In₂GaAlO₆ in P6̄m2, -1.5% uniaxial strain along [11-20] / MACE-MPA-0 (machine-learned potential) / energy relative to the unstrained cell: 1.428 meV/atom / uniaxial stress, positive in tension: -2.646 GPa
InGaSeTe in P3m1, +1.5% shear strain between [0001] and [11-20] / PBE+D3(BJ) / energy relative to the unstrained cell: 0.210 meV/atom / shear stress: 0.149 GPa
Na2Si2O5 in P4/mmm, -1% biaxial strain in the (100) plane / PBE / energy relative to the unstrained cell: 0.067 meV/atom / mean in-plane stress, positive in tension: -0.272 GPa
NiPt₃Pd₂Au₂ in Fmm2, +2.25% biaxial strain in the (010) plane, other dimensions held / PBE (remark: doubtful) / energy relative to the unstrained cell: 20.03 meV/atom
WMoSe4 in P-6m2, +1% biaxial strain in the (0001) plane / SevenNet-l3i5+D3(BJ) (machine-learned potential) / energy relative to the unstrained cell: 2.594 meV/atom / mean in-plane stress, positive in tension: 2.042 GPa
HfTiMo₂C₄ in C2/m, -1% uniaxial strain along [010] / PET-MAD-S 1.6 (machine-learned potential) / energy relative to the unstrained cell: 1.249 meV/atom / uniaxial stress, positive in tension: -3.622 GPa
Na2TaNbO6 in P4/mmm, -3% biaxial strain in the (001) plane / PET-OMat-S (machine-learned potential) / energy relative to the unstrained cell: 36.34 meV/atom / mean in-plane stress, positive in tension: -16.35 GPa
GaAlSe₃ in C2/m, +2% biaxial strain in the (001) plane / PBE / energy relative to the unstrained cell: 6.606 meV/atom / mean in-plane stress, positive in tension: 2.404 GPa
CuAu-I GaAlAs₂, +1% biaxial strain in the (001) plane / GFN1-xTB (tight binding) / energy relative to the unstrained cell: 1.126 meV/atom / mean in-plane stress, positive in tension: 0.773 GPa
VSSe, sheet, -0.5% biaxial strain in its plane / LDA (remark: doubtful) / energy relative to the unstrained cell: 0.402 meV/atom / mean in-plane stress, positive in tension: -0.503 N/m
In4PAsSb2 in R3m, -1% biaxial strain in the (0001) plane / PBE / energy relative to the unstrained cell: 1.639 meV/atom / mean in-plane stress, positive in tension: -0.933 GPa
R-Nb₂O₅, +1% uniaxial strain along [010] / SevenNet-l3i5 (machine-learned potential) / energy relative to the unstrained cell: 0.856 meV/atom / uniaxial stress, positive in tension: 1.897 GPa